{"formula": "Ir6NbW", "sg": "P-6m2, #187", "case": "under uniaxial strain of +2% in the [0001] direction", "xc": "optB86b-vdW", "N(E) within ~0.2 eV of EF [states/eV per atom]": 0.477}
{"formula": "AgIn4Ni6Pd", "sg": "Pmm2, #25", "case": "+2.25% (001) biaxial strain", "xc": "PET-OMAD-S (machine-learned potential)", "strain energy [meV atom⁻¹]": 9.136, "mean in-plane stress (negative in compression) [GPa]": 3.923}
{"formula": "C3Mo2Ta", "sg": "P-6m2, #187", "case": "under uniaxial strain of +0.8% in the [0001] direction", "xc": "PET-OMat-S (machine-learned potential)", "cell volume per atom [Å³/atom]": 10.8}
{"formula": "C2N4Nb3W3", "sg": "Cm, #8", "xc": "optB88-vdW", "N(E) within ~0.4 eV of EF [states/eV per atom]": 0.176}
{"formula": "AlLuO6Sc2", "sg": "R3, #146", "xc": "PBE", "direction-averaged hole mass mh (harmonic mean) [mₑ]": 1.971, "G_Hill [GPa]": 81.29, "VRH-averaged elastic modulus E [GPa]": 211.5, "C11 [GPa]": 312.7, "C12 [GPa]": 147.1}
{"formula": "AlZr3", "sg": "P63/mmc, #194", "xc": "PBEsol", "N(E) within ~0.2 eV of EF [states/eV per atom]": 0.849}
{"formula": "ordered ZnS0.5Se0.5", "sg": "P-4m2, #115", "case": "+1% (001) biaxial strain", "xc": "HSE06@PBE", "calculated bandgap energy [eV]": 2.49}
{"formula": "BaO6PbTi2", "sg": "Amm2, #38", "case": "+1.5% (001) biaxial strain", "xc": "LDA", "calculated bandgap energy [eV]": 2.23}